Simulation summary

| Crystal | Functional | Remark | Eth (thermochemical, 0 K) [eV] |
|---|---|---|---|
| the gas-phase dissociative ionization e⁻ + SnCl3(O2CH) → SnCl3 + O2CH⁺ (rearranged) + 2 e⁻ | PBE0-D3(BJ)//ωB97X-D3(BJ) | not checked against measurements | 11.03 |